Simulation summary

- NO on bare La₂O₃(0001) in its hexagonal polymorph, molecular adsorbate, areal density 0.83 nm⁻²: r2SCAN+rVV10 shortest bond from adsorbate N to surface La 2.77 Å, largest change in N-O bond length on adsorption 0.012 Å